Computed values

Within DFT-r2SCAN, Cs$_2$Li$_{14}$Pb$_3$O$_{14}$ (cesium lithium lead oxide) (Immm) is found to have a Cs RMS displacement per axis at 298 K of 0.113 Å, a Li RMS displacement per axis at 298 K of 0.110 Å, a Pb RMS displacement per axis at 298 K of 0.065 Å and an O RMS displacement per axis at 298 K of 0.086 Å.
Within r2SCAN+U, Ca3CoRhO6 (P-1) is found to have a shortest Rh–O distance of 1.97 Å, a shortest Co–O distance of 2.06 Å and a shortest Ca–O distance of 2.31 Å.
Within DFT-r2SCAN, SrPO3F (P21/c) (at 300 K) is found to have a lattice thermal conductivity κ$_L$ of an individual 100 nm crystallite along the a axis of 1.7 W/(m·K), a lattice thermal conductivity along the b axis within a single 100 nm grain of 1.9 W/(m·K) and a lattice thermal conductivity along the c axis within a single 100 nm grain of 1.7 W/(m·K).
Within DFT-HSE06, YBi$_3$S$_6$ (yttrium bismuth sulfide) (P2$_1$/m) is found to have an electronic part of the relative permittivity (ε$_{el}$) of 9.22, a refractive index of 3.04, a birefringence magnitude of 0.171, a R (below E$_g$) of 0.255 and an electronic part of the polarisability (α$_{el}$) of 43.8 Å³ per formula unit.